First-principles data

HSE06 ΔSCF on r2SCAN+rVV10 geometries run on clean (1̄11)-oriented monoclinic HfO₂ surface, surface Hf atom (bonded to 6 O, and to F of the adsorbate; 0.9 Å below the adsorbate-free surface's top heavy atom; one of 2 alike) beside reacted hexafluorobutadiene (split into C4F5 (on Hf and O) and F (on Hf)), coverage 0.76 × 10¹⁴ cm⁻² (remark: its lab check passed, but had no case like this; its calibration, in a metal, may not carry over; other products may be lower; less sure for a transition metal in a compound) finished: core-level Hf 4f7/2 binding energy (from the vacuum level of the adsorbate-free surface, calibrated to one measured line) = 21.71 eV
r2SCAN ΔSCF on r2SCAN+rVV10 geometries run on low-cristobalite SiO₂ (101) facet terminated by single silanols at 4.9/nm², Hf atom (in C7H12HfNO; bonded to O, N and 5 C, and to O of the surface) of the adsorbed product of the step O-Hf(C5H5)(NMe2)2* + H2O → O-Hf(C5H5)(NMe2)(OH)* + HNMe2 (earlier: HfCp(NMe2)3 binds at O-H and loses NMe2 as HNMe2), coverage 0.61 × 10¹⁴ cm⁻² (remark: its lab check passed, but had no case like this; its calibration, in a metal, may not carry over; the product may have lower forms; less sure for a transition metal in a compound) finished: core-level Hf 4f7/2 binding energy (from the vacuum level of the adsorbate-free surface, calibrated to one measured line) = 21.77 eV